| Formula | System | Functional | Remark | C 1s binding energy (referenced to the vacuum level of the adsorbate-free surface, calibrated to one measured line) [eV] |
|---|---|---|---|---|
| dried amorphous SiO2, with strained, exposed Si and 1.4 free OH per nm² | C atom (bonded to 2 H and 2 C; C-C 1.52 Å) of intact adsorbed BuPO3H2, coverage 0.69 per nm² | r2SCAN ΔSCF on r2SCAN+rVV10 geometries | its lab check passed, but had no case like this; one small patch, and a learned potential made the glass; the surface is metastable, as it has a lower form; at best metastable, as a reacted form is lower | 291.17 |